First-principles data

Formula	Space group	System	Method	Result
monoclinic NbWV₂O₈	P2/m	+0.75% [100] uniaxial strain	DFT-PBE	a-axis lattice constant 4.784 Å; cell parameter along the b axis 2.931 Å; lattice constant c 9.451 Å; density ρ 6.351 g/cm3; average nearest-neighbor distance ⟨dNN⟩ 1.972 Å; shortest O–neighbor distance in the first coordination shell 1.934 Å
orthorhombic GeSi₃	Pmn2₁	under biaxial strain of -1.5% in the (001) plane	DFT-PBEsol	a-axis lattice constant 3.823 Å; cell parameter along the b axis 7.650 Å; lattice constant c 5.542 Å; density ρ 3.215 g/cm3; average nearest-neighbor distance ⟨dNN⟩ 2.347 Å; shortest Ge–neighbor distance in the first coordination shell 2.376 Å
cubic Eu₃Ni₂Si	Fd-3m	-	PBE+U	a-axis lattice constant 12.91 Å
orthorhombic AgFeF₄	Cmmm	-1% [100] uniaxial strain	DFT-PBEsol	a-axis lattice constant 7.233 Å; cell parameter along the b axis 7.415 Å; lattice constant c 3.142 Å; density ρ 4.724 g/cm3; average nearest-neighbor distance ⟨dNN⟩ 2.004 Å; shortest Fe–neighbor distance in the first coordination shell 1.884 Å